Computed values

With HSE06, we obtain for a regular Si-Si bond with added OH near the interface of Si4O5N2 on Si(001) (z = 1.0 Å into Si, with z = 0 at interface 1) (remark: one site in one model; shallow levels aren't counted; a lower structure may be missing; the defect moves or rebonds away from this site) a stable charge state q for EF = EV (Si) of 1 e and a thermodynamically stable charge state for EF at the Si CBM of -1 e.
Calculations on the Va_Ge–B_Ge center in zincblende SiGe (ordered alloy, total magnetic moment 0 μB for q = -1 and 1 μB for q = -2, metastable configuration for q = -1) with DD-r2SCAN (remark: the same atoms are lower as another defect; the spin is unsure; the pair isn't bound at some charges; such values missed their lab check) yield a photoluminescence linewidth at 0 K for recombination of a conduction-band electron with the defect in charge state -1 of 0.11 eV and an emission FWHM at 0 K for hole capture in charge state -2 of 0.13 eV.
Calculations on SiH2Br2 adsorbed on the ScSi (010) face terminated by scandium and silicon (c axis shortest, b axis longest) with RPBE//rev-vdW-DF2 (remark: the same calculation in rev-vdW-DF2 missed its lab check on binding energies; an adsorbate has partly split; some starts fell apart, so it may be short-lived) yield a harmonic-oscillator adsorption free energy at 10 Pa, 200 °C of -0.99 eV, a harmonic-oscillator adsorption free energy at 10 Pa, 300 °C of -0.74 eV and a harmonic-oscillator adsorption free energy at 10 Pa, 400 °C of -0.50 eV.
Calculations on the band of the bend of SiH bonded to Ge and two Si (2 modes per cell) at the reacting site after the step Si2H6(g) → Si2H5* + H* (at two bonded surface atoms (bare Ge and bare Ge)) on otherwise H-covered Si(110) (1.3 nm² cell) with r2SCAN+rVV10 (remark: not checked against measurements; the product may have lower forms) yield an absolute IR intensity A per cell (E-field perpendicular to the surface) of 1.9 km/mol.
With r²SCAN, we obtain for one I atom captured by the Al monovacancy in Ni3Al (space group Pm-3m, cubic) (I uptake from HI with H2 evolution, at a site bordered by 12 Ni, counting the cost of creating the vacancy by moving one Al to its elemental phase) (remark: not checked against measurements; run without spin, though r2SCAN would give the crystal moments) a heat of solution without zero-point correction of 3.94 eV and a zero-point-corrected energy of solution ΔE_sol of 3.96 eV.
With r2SCAN+rVV10//rev-vdW-DF2, we obtain for the reaction C2H2* → 2 CH* on Al/Cu-terminated η2-CuAl(001) (axes b < c < a) (remark: not checked against measurements) a reaction energy E_rxn, non-interacting separate adsorbates of 0.04 eV.
With r2SCAN + T-matrix, we obtain for interstitial Mn in 3C-SiC (space group F-43m) (charge +2, 5 unpaired electrons) (remark: not checked against measurements; the defect's scattering is probably a little low; a charged defect's resonance can depend on the cell's size; leaves out scattering by the defect's spin or reorientation) a lowest phonon scattering resonance frequency (sharp or broad) from phase-shift analysis of 6.7 THz.
Calculations on an In atom (bonded to 5 O; 2.65 Å from the defect) at interstitial H (charge -1; as a hydroxyl; nearest metals Ga at 2.5 Å, In at 2.7 Å, In at 2.8 Å, In at 3.0 Å and Ga at 3.0 Å) in amorphous In-Ga-Zn oxide (In:Ga:Zn = 2:3:1) with LAK on r2SCAN geometries (remark: such values missed their lab check, which had only other elements; a learned potential made the glass; it may ionize in a larger cell; metals trap two of the electrons, and in HSE06 such forms are almost never as stable as charge +1; the sign means little, as η is near 1) yield an indium-115 quadrupolar coupling C_Q of 195 MHz.